compound	case	functional	remark	result
bare Ru(0001) surface	reaction MoO2(acac)2 → MoO2(acac)* + acac* (MoO2(acac)2 = bis(acetylacetonato)dioxomolybdenum), 1.57 nm² periodic slab model	rev-vdW-DF2//r2SCAN+rVV10	r2SCAN+rVV10 missed its lab check on barriers; a higher saddle may lie on the way; an unconfirmed saddle	transition-state energy (relative to the separated reactants) -2.64 eV
bare W(110) surface	reaction MoCp2H2 → MoH(C5H5)2* + H* (MoCp2H2 = bis(cyclopentadienyl)dihydridomolybdenum) at a full inhibitor layer of aniline (bound by aniline → C6H6N* + ½ H2; 2.7 per nm²), less one molecule per cell,, 1.48 nm² periodic slab model	r2SCAN+rVV10	not checked against measurements; from a constrained structure, not a true saddle	transition-state energy (relative to the separated reactants) -1.64 eV; activation barrier (from the adsorbed state) 0.12 eV; shift of the transition-state energy by the inhibitor (inhibited less uninhibited surface, each at its best site) 3.42 eV
amorphous SiO2 film surface with an areal OH density of 4.1/nm²	reaction O-H* + Ru(EtCp)2 → O-Ru(EtCp)* + EtCpH (Ru(EtCp)2 = bis(ethylcyclopentadienyl)ruthenium) at a full inhibitor layer of phenylphosphonic acid (bound by PhPO3H2 + OH* → PC6H6O3* + H2O; 3.4 per nm²), less one molecule per cell,, 1.45 nm² periodic slab model	optB88-vdW//r2SCAN+rVV10	not checked against measurements; from a constrained structure, not a true saddle; one patch of a glass that a learned potential made; the slab has a lower form	transition-state energy (relative to the separated reactants) 1.13 eV; activation barrier (from the adsorbed state) 2.28 eV
bare Cu(111) surface	reaction Ta(NtBu)(NMe2)3 → C10H26N4Ta* + H* (by C-H scission; Ta(NtBu)(NMe2)3 = (tert-butylimido)tris(dimethylamido)tantalum) at a full inhibitor layer of aniline (bound by aniline → C6H6N* + ½ H2; 5.4 per nm²), less one molecule per cell,, 1.48 nm² periodic slab model	optB88-vdW//r2SCAN+rVV10	not checked against measurements	transition-state energy (relative to the separated reactants) 1.05 eV; activation barrier (from the adsorbed state) 1.97 eV; shift of the transition-state energy by the inhibitor (inhibited less uninhibited surface, each at its best site) 1.66 eV